SCAN+rVV10 predicts that ReWCr10 in P-1 (remark: doubtful: it includes the strain energy of another functional's geometry) has a mixing enthalpy with respect to C2/m WCr5 and C2/m ReCr5 of -1.764 meV per atom.